DFT-r2SCAN gives the [1$\bar{1}$00] symmetric tilt grain boundary with boundary plane (11$\bar{2}$3) in hcp Zr (remark: a lower structure may exist) a nearest-neighbor Zr-Zr distance (shortest) of 2.87 angstrom.